Calculated properties

| compound | space group | system | functional | remark | result |
|---|---|---|---|---|---|
| monoclinic Ag2Ga2GeO6 | C2/m, no. 12 | electron carriers | r²SCAN with spin–orbit coupling | - | Seebeck coefficient at 900 K and a carrier concentration of 1e+18 cm⁻³ -525 μV/K; Seebeck coefficient at 900 K and a carrier concentration of 1e+19 cm⁻³ -329 μV/K; Seebeck coefficient at 900 K and a carrier concentration of 1e+20 cm⁻³ -150 μV/K |
| orthorhombic Ca2MnAlSe5 | Cmc2_1, no. 36 | for T = 300 K | r2SCAN | - | median phonon group velocity (heat-carrying modes, κ_max direction) 1.3 km/s; median lifetime of phonons carrying heat along the best-conducting direction 2.6 ps |
| monoclinic K2Mn3Cl8 | C2/m, no. 12 | - | r²SCAN+U+rVV10 | without LO-TO splitting | ω_max(Γ) 257 cm^-1 |
| monoclinic CaCuGeO4·H2O | P2_1/c, no. 14 | for T = 300 K | r2SCAN | - | ω at 50% κph accumulation (100 nm grains) 76 cm^-1; ω at 90% κph accumulation (100 nm grains) 186 cm^-1 |